According to r2SCAN meta-GGA, a (100)-oriented surface of RbMgMnCl6 (C2) (d_slab = 9.8 Å) has an EA of 6.41 eV.
At the SG4 level, a (001)-oriented surface of orthorhombic cesium permanganate (Pnma) (d_slab = 11.9 Å) shows an EA of 4.74 eV.
At the HLE17 level, a two-dimensional crystal of aluminum chloride (AlCl3) (R-3) (3-layer slab) shows an EA of 3.51 eV.
At the HSEsol level, a (100)-oriented surface of Sr5S4Se (C2/m) (d_slab = 18.4 Å) shows an EA of 2.32 eV.
According to DFT (PBEsol), a (110)-oriented surface of Al2AsBi (I-42d) (d_slab = 8.5 Å) has an EA of 4.17 eV.
At the DFT (PBEsol) level, a (100)-cut slab of Fr2SnI4 (approximately 12 Å thick, indexed in the ordered unit cell, with Br on the outermost I sites) shows an EA of 3.21 eV.
At the HSE06 hybrid DFT level, a two-dimensional crystal of germanium monoxide (GeO) (Imm2) (number of layers: 1) shows an EA of 2.64 eV.
At the SG4 level, a (101)-oriented surface of BeCu2I4 (I-42m) (d_slab = 10.5 Å) shows an EA of 2.68 eV.
At the DFT-LDA level, a (11-20)-oriented surface of GaAl3PSb3 (R3m) (d_slab = 6.4 Å) shows an EA of 5.01 eV.
At the HSE06 hybrid DFT level, a (11-20)-oriented surface of lanthanum cobalt manganite (La2CoMnO6) (R-3) (d_slab = 5.5 Å) shows an EA of 4.70 eV.
At the r2SCAN+D4+SOC level, a (11-20)-oriented surface of Mg2STe (R3m) (d_slab = 6.4 Å) shows an EA of 2.88 eV.
According to HSE06+D3, a two-dimensional crystal of Sb2SSeTe (Cm) (number of layers: 1) (remark: doubtful) has an EA of 4.79 eV.
At the HSE06 hybrid DFT level, the (001) surface of V4AlSe8 (F-43m) (15.1 Å film) (remark: doubtful: the cells may be in different spin or electronic states, so their differences needn't come from the stated change) shows an EA of 4.99 eV.
According to mBEEF, a sheet of CdI2 (P-3m1) (1 layer) has an EA of 3.91 eV.
At the DFT-LDA level, a (100)-oriented surface of HgP2 (Pna2_1) (d_slab = 9.8 Å) shows an EA of 3.37 eV.
According to r2SCAN meta-GGA, a (110)-oriented surface of VGeO4 (I4_1md) (d_slab = 4.4 Å) has an EA of 5.43 eV.